Calculated properties

formula  case  theory  remark  result
Ge_3≡Ge• + OH near the GeO2/Ge(001) interface  0.8 Å into the Ge from interface 1  HSE06  one site in one model; the site was built around H, so may be tight; a lower structure may be missing; not checked against measurements  energy released on binding a free OH radical (positive if bound), charge 0 throughout 3.44 eV; ΔEb (positive if bound) relative to a free OH radical for EF = E_VBM(Ge) 3.44 eV; energy to remove the bound OH as a free radical, with EF at mid-gap of Ge 3.16 eV; binding energy of OH relative to the free radical (positive = bound), Fermi energy at the Ge conduction band edge 2.83 eV
a C dangling bond (backed by three Si) with added OH near the interface of Al2O3 on 4H-SiC(0001)  1.1 Å into the 4H-SiC from interface 2, the C face, (000-1), of 4H-SiC against Al2O3  r2SCAN  one site in one model; the site was built around H, so may be tight; a lower structure may be missing; the passivant also bonds to other atoms; its depth differs with its charge; not checked against measurements  energy released on binding a free OH radical (positive if bound), charge 0 throughout 2.62 eV; binding energy (positive if bound) relative to a free OH radical (Fermi level at the VBM of 4H-SiC) 2.62 eV; binding energy (positive if bound) relative to a free OH radical (Fermi level at mid-gap of 4H-SiC) 2.25 eV; binding energy (positive if bound) relative to a free OH radical (Fermi level at the CBM of 4H-SiC) 0.95 eV
SiO2 on strained Si0.75Ge0.25(001), lattice-matched in-plane to Si  Si dangling bond (backed by two Si and one Ge, a centre of the Pb family) with added OH near the interface, 0.9 Å into the Si0.75Ge0.25 from interface 1  HSE06  one site in one model; the site was built around H, so may be tight; a lower structure may be missing; includes a wider rearrangement of the stack; not checked against measurements  energy released on binding a free OH radical (positive if bound), charge 0 throughout 4.91 eV; binding energy of OH (positive for bound) referenced to the free OH radical, EF at the valence-band maximum of Si0.75Ge0.25 4.91 eV; energy released on binding a free OH radical, Fermi level at the middle of the Si0.75Ge0.25 band gap 4.91 eV; binding energy relative to the gas-phase OH radical (positive when bound), Fermi energy at the CBM of Si0.75Ge0.25 4.56 eV